Task: estimate the a collision-limit estimate on CCSD(T)//PBE0-D3(BJ) result for the gas-phase reaction AsBr → As + Br (remark: not checked against measurements).
Answer: log10(k∞,max/s⁻¹) at 200 °C -12.0, log10(k∞,max/s⁻¹) at 300 °C -7.4 and log10(k∞,max/s⁻¹) at 400 °C -4.2

Q: What does transition-state theory on ωB97M(2)//PBE0-D3(BJ) give for the gas-phase reaction Ta(NtBu)(NEtMe)3 + SiH4 → Ta(NtBu)H(NEtMe)2 + SiH3(NEtMe) (remark: not checked against measurements; the saddle lies below the separated products)?
A: The log10 of the effective first-order rate constant in s⁻¹ for 100 Pa of coreactant at 200 °C is -3.5, the log10 of the effective first-order rate constant in s⁻¹ for 100 Pa of coreactant at 300 °C is -2.7 and the log10 of the effective first-order rate constant in s⁻¹ for 100 Pa of coreactant at 400 °C is -2.1.

Q: What does a collision-limit estimate on ωB97M(2)//PBE0-D3(BJ) give for the gas-phase reaction Bi(OH) → Bi + OH (remark: not checked against measurements)?
A: The log10(k∞,max/s⁻¹) at 200 °C is -14.2, the log10(k∞,max/s⁻¹) at 300 °C is -9.1 and the log10(k∞,max/s⁻¹) at 400 °C is -5.5.

Q: What does r2SCAN+rVV10 give for NEt3 adsorbed on bare β-Mo2N(001) (non-dissociative adsorption, θ = 0.69 nm⁻²) (remark: this method missed its lab check; the surface is metastable, as it has a lower form)?
A: The electronic adsorption energy ΔE_ads, exothermic negative is -1.53 eV.

Q: What does HSE06 on r2SCAN geometries give for an H atom (neighbours Zn at 1.63 Å (which has 2 O), Zn at 1.65 Å (4 O); nearest O at 2.68 and 2.74 Å) at an O vacancy holding two H (charge 0; as two H on metals; the missing O was bonded to 1 Ga and 2 Zn; nearest metals Zn at 1.5 Å, Zn at 2.7 Å, Zn at 2.8 Å, Zn at 3.5 Å and Ga at 3.5 Å) in amorphous InGaZnO4 (remark: such values missed their lab check, which had only other elements; a learned potential made the glass; the structure isn't a minimum in HSE06; includes a lasting rearrangement of the glass)?
A: The ²H NMR quadrupolar coupling parameter C_Q is 0.105 MHz and the EFG tensor asymmetry is 0.02.

Task: estimate the PBEsol ΔSCF on r2SCAN+rVV10 geometries result for a Zr atom (bonded to 4 O) of gaseous tetramethoxozirconium (Zr(OMe)4) (molecule in isolation) (remark: its lab check passed, but lacked some of these elements; less sure for a transition metal in a compound).
Answer: Zr 3d5/2 binding energy shift relative to Zr bonded to 4 Cl in gas-phase ZrCl₄ -2.37 eV

Q: What does GGA-PBEsol give for the densely packed, square-faceted A step on the (111) facet of CoSi₂ (fluorite phase, stoichiometric monolayer step from vicinal (113), unreconstructed 5.4 Å terraces topped by an intact Si-Co-Si triple layer, edge termination ranked second in stability by PBEsol at the middle of the chemical potential range, its most undercoordinated atom Si with 5 neighbors) (remark: the same calculation in r2SCAN+rVV10 missed its lab check)?
A: The E_step per period along the step is 1224 meV and the step energy per unit length is 325.8 meV/Å.

Q: What does RPBE on rescaled PBEsol geometries give for the (0001) surface of Ru [P63/mmc] (unreconstructed) (remark: not checked against measurements)?
A: The electron work function is 4.81 eV.
Experiment gives Ru (hcp, P63/mmc) a work function of 5.4 eV (single crystal, (0001) face).

Task: estimate the RPBE ΔSCF on r2SCAN+rVV10 geometries result for an O atom (bonded to C) of intact adsorbed CoCp(CO)2 on bare Ir(111) (coverage 0.98 per nm²) (remark: its lab check passed, but had no case like this; partly dissociated, with a bond stretched by over 18%; at best metastable, as a reacted form is lower).
Answer: oxygen 1s electron binding energy below the Fermi level after calibration against a single experimental peak 531.18 eV

Task: estimate the r2SCAN+rVV10 result for the reaction [C6H6N]* + Hf(NMe2)4 → NMe2* + [C6H6N]Hf(NMe2)3 (Hf(NMe2)4 = tetrakis(dimethylamido)hafnium) at a full inhibitor layer of aniline (bound by aniline → C6H6N* + ½ H2; 4.3 per nm²), less one molecule per cell, on clean NiAl (110) facet (simulation cell cross-section 0.92 nm²) (remark: not checked against measurements; crowded by its periodic images; from a constrained structure, not a true saddle).
Answer: reaction barrier from the adsorbed state 2.11 eV

Q: What does PBEsol on rescaled r2SCAN geometries give for H hopping between interstitial positions in IrO₂ [#136] (remark: not checked against measurements)?
A: The migration energy E_m along [001] excluding zero-point energy is 0.80 eV and the ZPE-corrected migration barrier in the [001] direction (ZPE from r2SCAN) is 0.65 eV.

Q: What does ωB97M-V//r2SCAN+rVV10 give for the reaction O-H* + butanal → O-(butanal·H)* on beta-Si₃N₄ (0001) with 6.0 OH and 6.0 NH groups per nm² (simulation cell cross-section 1.50 nm²) (remark: r2SCAN+rVV10 missed its lab check on barriers; an unconfirmed saddle; the slab has a lower form)?
A: The reaction barrier from the adsorbed state is 0.88 eV and the saddle-point energy relative to the isolated reactants is 0.08 eV.

Q: What does ωB97X-D3(BJ) give for gaseous MoOBr2⁺ (doublet, cation of: dibromooxomolybdenum)?
A: The d(Mo–O) is 1.618 angstrom, the centre-to-ligand Mo–Br distance is 2.305 angstrom, the ∠Br–Mo–Br is 113 ° and the ∠Br–Mo–O is 111 °.

Q: What does rev-vdW-DF2 with spin-orbit coupling give for a 3-layer stack of GaSe in AbbA BccB CbbC stacking (stacking notation starts at the bottom, capitals mark anions) (remark: not checked against measurements)?
A: The average electrostatic potential at the atoms of layer 2 relative to those of layer 1 (layers numbered from the bottom) is -14.8 mV and the average electrostatic potential at the atoms of layer 3 relative to those of layer 2 (layers numbered from the bottom) is -10.4 mV.

Q: What does scalar-relativistic r2SCAN give for an isolated pair of neutral He and In atoms (lowest electronic state found, relative to the separate atoms) (remark: not checked against measurements)?
A: The E_int at R = 2.2 Å is 0.331 eV, the E_int at R = 2.4 Å is 0.177 eV, the E_int at R = 2.6 Å is 0.095 eV and the E_int at R = 2.8 Å is 0.050 eV.

Q: What does HSE give for the polar Pca2₁ phase of HfO₂ with 6.25 cat.% Pb and compensating vacancies on 3.12% of O sites (σ = 0, single SQS configuration, Hf₃₀Pb₂O₆₂) (remark: not checked against measurements)?
A: The calculated E_g (counting any defect levels) is 4.05 eV.

Task: estimate the LC-ωPBE-D3(BJ)/SMD//B3LYP-D4 result for the aqueous cleavage of the Si-Cl bond of SiCl(OH)2-Cl by water (3 further explicit waters, in pure water, associative path) (remark: this method missed its lab check).
Answer: ΔG of the reactant complex vs. separated reactants (25 °C) 6.3 kJ mol⁻¹, free energy of the Si–O bond-forming transition state TS1 relative to the isolated reactants at 25 °C 40.3 kJ mol⁻¹, ΔG_IM relative to the sum of the isolated reactants (adduct intermediate, T = 25 °C) 21.2 kJ mol⁻¹ and ΔG of the product complex vs. separated reactants (25 °C) -23.9 kJ mol⁻¹

Q: What does r2SCAN-D4/SMD//B3LYP-D4 with 12 explicit outer waters give for Ni(C₄H₄O₆)(H₂O)₅(aq) = Ni(C₄H₃O₆)(H₂O)₃⁻ + 2 H₂O + H⁺ (ligand, in any protonation state: L-tartrate) (remark: the same calculation in ωB97M-V/SMD missed its lab check; the method's mean absolute error on like measurements is 2.6 log units)?
A: The dissociation constant (pKa, 25 °C) is 3.3.

Q: What does r2SCAN with a full core hole give for an O atom (neighbours Zn at 1.97 Å (which has 4 O), In at 2.13 Å (6 O), Zn at 2.13 Å (4 O), In at 2.15 Å (5 O); 2.89 Å from the defect) at an O vacancy (charge +2; the missing O was bonded to 2 Ga and 1 Zn; nearest metals Zn at 2.1 Å, Ga at 2.3 Å, Ga at 2.8 Å, Zn at 3.1 Å and In at 3.1 Å) in amorphous In-Ga-Zn-O (In:Ga:Zn = 2:1:2) (broadened by 1 eV, energy scale aligned to the experimental peak of ZnO) (remark: such values missed their lab check; a learned potential made the glass)?
A: The oxygen K-edge XAS onset (0.25 Mb cross-section threshold) is 531.69 eV, the spectral centroid E_c of the oxygen K-edge absorption in the range 528 to 548 eV is 538.44 eV, the photon energy of the 1st of 2 absorption maxima at the oxygen K edge is 534.1 eV and the energy of the 2nd of 2 peaks in the O K-edge XANES is 538.1 eV.

Task: estimate the r2SCAN+rVV10 result for polar Pca2₁ Hf₀.₅Zr₀.₅O₂ with cation-site fractions of 6.25% Al and 6.25% Ta (unstressed, a single quasi-random Hf₁₄Zr₁₄Al₂Ta₂O₆₄ supercell, uniform P reversal in which polar and spacer layers trade places) (remark: not checked against measurements; another path to the same state is lower).
Answer: activation barrier for ferroelectric switching 55.2 meV per formula unit

Task: estimate the r2SCAN+rVV10 result for monoclinic (P21/c) HfO2 with Al on 6.25% of the cation sites and compensating vacancies on 1.56% of the O sites (stress-free, one quasi-random Hf30Al2O63 cell).
Answer: orientationally averaged static dielectric constant, clamped cell 17.0, lowest principal static κ at fixed strain 14.3, middle eigenvalue of the static dielectric tensor at fixed strain 17.5 and greatest principal value of the static relative permittivity tensor at zero strain change 19.1

Task: estimate the RPBE on r2SCAN geometries result for Al replacing N (AlN) in Nb₄N₃ [#139] (lowest of the nonequivalent sites, elemental-reference or zero-vacancy-energy bounds for the rich limits, equilibrium with other compounds disregarded) (remark: not checked against measurements).
Answer: defect formation energy of dissolved Al, Nb-rich chemical potentials, bulk Al reference 4.71 eV and defect formation energy of dissolved Al, N-rich chemical potentials, bulk Al reference 6.54 eV

Q: What does RPBE//r2SCAN+rVV10 give for the reaction Hf(NMe2)3* + F* → Hf vacancy + HfF(NMe2)3(g) at a top Hf atom (originally bonded to 5 F and 1 O) on a-HfO₂ with an areal fluorine density of 6.7×10¹⁴ cm⁻² (1.19 nm^2 surface supercell) (remark: not checked against measurements; one patch of a glass that a learned potential made; the surface is metastable, as it has a lower form)?
A: The desorption energy of the volatile etch product is 0.96 eV.

Q: What does LAK on r2SCAN geometries give for ZnO (P63mc) with Y on 2.78% of the Zn sites (1.2×10²¹ cm⁻³) (periodic array of neutral dopants, at the undoped r2SCAN lattice, no spin-orbit coupling) (remark: not checked against measurements)?
A: The rigid-band E_F − E_CBM of the pure host at equal electron concentration is 1.181 eV and the Fermi-level density of states N(E_F) for the same number of electrons in rigid host bands is 2e+21 per eV per cm³.